{"compound": "CH₂CO on Mo(111)", "method": "RPBE//rev-vdW-DF2", "remark": "the same calculation in rev-vdW-DF2 missed its lab check on binding energies", "harmonic free energy of adsorption at 10 Pa and 200 °C [eV]": -0.57, "harmonic free energy of adsorption at 10 Pa and 300 °C [eV]": -0.30, "harmonic free energy of adsorption at 10 Pa and 400 °C [eV]": -0.04}